Formula  Symmetry  System  Theory  Remark  Defect–defect interaction energy (negative if attractive) [eV]
Zr15C10N2O3  P-1  two solute atoms far from each other  BLYP  doubtful: it includes the strain energy of another functional's geometry  -0.047
Al4RhTi7C4  P-3m1  intermediate defect pair  HSE06  doubtful: it includes the strain energy of another functional's geometry  -0.527
Zn7AlS5Te3  P1  two solute atoms far from each other  PBEsol  doubtful: the reference from which the result counts may be unsound  0.031
Ba2ZnSi2SO6  P1  close pair  r2SCAN  -  0.833